First-principles data

MGGAC predicts that a (110) film of SrCaMgP2 (about 8 Å thick (on the ordered crystal's own axes)) has an E<sub>vac</sub> − E<sub>CBM</sub> of 1.6 eV. PBEsol gives a Li dopant on a Ni site in wolframite-type NiMoO<sub>4</sub> [#13] (1 out of 4) (remark: not the ground state) a theoretical gap between the highest occupied and lowest unoccupied levels of 0.000 eV.